Q: What does PET-OMat-S (machine-learned potential) give for the (001) FePt2 surface in I41/amd (23.0 Å film)?
A: The surface energy is 2.3 J/m².

Q: What does SevenNet-l3i5 (machine-learned potential) give for the (11-20) Sc4InGaN2 surface in P-6m2 (8.0 Å film)?
A: The surface energy is 0.9 J/m².